RPBE//rev-vdW-DF2 gives adsorbed cyclo-C(CH₂CH₃)CH₂CHCHCHCH on the (0001) surface of ruthenium (remark: the same calculation in rev-vdW-DF2 missed its lab check) a ΔE_form (ref. CH₄(g) and H₂(g)) of 8.21 eV.

rev-vdW-DF2 gives atomic Mo adsorbed on Mo(110) precovered with 8.9 C per nm² (1.12 nm² cell) (remark: this method missed its lab check on clean surfaces; the surface itself rearranges; the layer rearranges into a lower form than its reference; may include a further rebuilding of the surface) a ΔEf (reference: Mo(s)) of -0.09 eV and a coverage-induced change in adsorption energy from the clean surface (positive if weaker) of -1.20 eV.